Crystal	Case	Theory	Remark	Result
van der Waals stack of 6 MoS₂ monolayers arranged as AbA/BcB/AbA/BcB/AbA/BcB	sites lettered from the bottom, anions in capitals	rev-vdW-DF2	not checked against measurements	a (fixed at the monolayer value) 3.163 Å; interlayer binding energy per van der Waals gap 22.66 meV/Å^2; potential step (top vacuum minus bottom vacuum) -63.3 mV; perpendicular 2D polarization P⊥ (positive from bottom to top) -0.560 pC/m
5-layer WSe₂ slab with the stacking sequence AbA-BaB-AcA-CbC-BcB	sites lettered from the bottom, anions in capitals	rev-vdW-DF2	not checked against measurements	a (fixed at the monolayer value) 3.299 Å; interlayer binding energy per van der Waals gap 22.80 meV/Å^2; potential step (top vacuum minus bottom vacuum) -106.6 mV; perpendicular 2D polarization P⊥ (positive from bottom to top) -0.944 pC/m
a parallel bilayer of InSe sliding from AbbA BccB to AbbA CaaC stacking	at +1% biaxial strain, sites lettered from the bottom, anions in capitals	r2SCAN+rVV10	not checked against measurements	lattice constant (fixed at the monolayer value under this strain) 4.045 Å; change in electrostatic potential difference across the slab (vacuum above minus vacuum below) -7.0 mV; magnitude of ΔP_2D/2 on switching (out-of-plane dipole per unit area) 0.031 pC/m; interlayer adhesion energy 14.73 meV/Å^2; energy barrier to lateral sliding of the layers 20.26 meV per unit cell; barrier height per unit area along the sliding path 1.430 meV/Å^2
WS₂ (3 layers, stacked AbA BcB CaC)	sites lettered from the bottom, anions in capitals	LDA	not checked against measurements	a (fixed at the monolayer value) 3.131 Å; potential step (top vacuum minus bottom vacuum) -159.1 mV; perpendicular 2D polarization P⊥ (positive from bottom to top) -1.409 pC/m
5-layer stack of BN in Ab Bc Cb Ba Ab stacking	sites lettered from the bottom, anions in capitals	LDA	not checked against measurements	a (fixed at the monolayer value) 2.489 Å; potential step (top vacuum minus bottom vacuum) 299.9 mV; perpendicular 2D polarization P⊥ (positive from bottom to top) 2.655 pC/m
4-layer MoSe₂ with AbA BcB CbC BaB stacking	sites lettered from the bottom, anions in capitals	optB86b-vdW	not checked against measurements	a (fixed at the monolayer value) 3.291 Å; interlayer binding energy per van der Waals gap 25.10 meV/Å^2; potential step (top vacuum minus bottom vacuum) -105.0 mV; perpendicular 2D polarization P⊥ (positive from bottom to top) -0.930 pC/m
4-layer stack of H-MoTe2 in AbA CaC BcB CbC stacking	sites lettered from the bottom, anions in capitals	rev-vdW-DF2	not checked against measurements	a (fixed at the monolayer value) 3.523 Å; interlayer binding energy per van der Waals gap 23.21 meV/Å^2; potential step (top vacuum minus bottom vacuum) 116.8 mV; perpendicular 2D polarization P⊥ (positive from bottom to top) 1.034 pC/m
MoS₂/WS₂/MoS₂ trilayer with AbA CaC AbA stacking	sites lettered from the bottom, anions in capitals, strained to a common lattice	rev-vdW-DF2	not checked against measurements	unit cell length a 3.166 Å; interlayer binding energy per van der Waals gap 22.51 meV/Å^2; potential step (top vacuum minus bottom vacuum) 0.0 mV; perpendicular 2D polarization P⊥ (positive from bottom to top) 0.000 pC/m